DFT results

SnGaCaSr in Amm2, orthorhombic by r²SCAN -> DOS(E$_F$) 0.29 per eV per atom
GaCu$_2$Sc$_6$ in Immm, orthorhombic by r²SCAN -> DOS(E$_F$) 0.83 per eV per atom
ZrTi5Ir6 in Immm by r²SCAN -> DOS(E$_F$) 0.65 per eV per atom
RuCeSi in P4/nmm, tetragonal by r²SCAN -> DOS(E$_F$) 1.00 per eV per atom
Sn$_3$PdY$_2$ in Cm, monoclinic by r²SCAN -> DOS(E$_F$) 0.59 per eV per atom
Co$_3$Mn$_4$Y$_2$C$_3$ in C2/c, monoclinic by r²SCAN -> DOS(E$_F$) 0.39 per eV per atom
Ga$_4$Zn$_4$Sr$_3$ in Immm, orthorhombic by r²SCAN -> DOS(E$_F$) 0.45 per eV per atom
Y2Ir5AlB2 in P4/mbm by r²SCAN -> DOS(E$_F$) 0.18 per eV per atom
Al$_4$ZnCu$_7$ in P-1, triclinic by r²SCAN -> DOS(E$_F$) 0.18 per eV per atom
ZnNi$_3$Ti$_2$ in P4/mmm, tetragonal by r²SCAN -> DOS(E$_F$) 0.87 per eV per atom
Co$_3$Zr$_3$Ge$_3$H$_2$ in P-62m, hexagonal by r²SCAN -> DOS(E$_F$) 0.43 per eV per atom
ZnPt$_3$ in Cmmm, orthorhombic by r²SCAN -> DOS(E$_F$) 0.71 per eV per atom